Cd3Zn2Se4Te in Cm was studied in DFT-PBE, where its min. optical phonon freq. at Γ (imag. as negative) equals 38.12 cm^-1.

Si₃GeSn₂ in I-4m2, No. 119 was studied in DFT-PBEsol, where its min. optical phonon freq. at Γ (imag. as negative) equals 60.36 cm^-1.

Within PET-OMAD-S (machine-learned potential), HfSnS4 in Imma is found to have a min. optical phonon freq. at Γ (imag. as negative) of 42.31 cm^-1.

TaNb in Cmme, No. 67 was studied in DFT-PBE, where its min. optical phonon freq. at Γ (imag. as negative) equals 67.07 cm^-1.